Computed values

- polar orthorhombic hafnium oxide (Pca2₁), In incorporated on the Hf sublattice, total magnetization (μB): 1 for q = 0, 0 for q = -1: DD-r²SCAN (remark: the same atoms are lower as another defect; from an extrapolated curve; such barriers missed their lab check, and real ones can be far lower) ΔEb for hole capture, q = -1 (classical, from potential energy curves along the configuration coordinate) 0.00 eV, Marcus hole-capture barrier, q = -1 0.01 eV